DFT results

In₂Ni₃As [R3̄m] | PBEsol+DMFT | largest lasting moment of a d shell in the paramagnet 0.055 μB | largest instantaneous moment of a d shell 0.965 μB | mass enhancement of the quasiparticles 1.269